Calculated properties

scalar-relativistic LDA predicts that an isolated neutral Ar–Ti atom pair (lowest-lying state found, measured from the free-atom dissociation limit) (remark: not checked against measurements) has a pair potential V(r) at r = 3 Å of -0.119 eV.
r²SCAN-D4//ωB97X-D3(BJ) predicts that Cl⁺ fragment ion production via e⁻ + TiCl4(AsH3) → TiCl3(AsH3) + Cl⁺ + 2e⁻ in the gas phase (remark: not checked against measurements) has a thermochemical threshold at 0 K of 16.73 eV.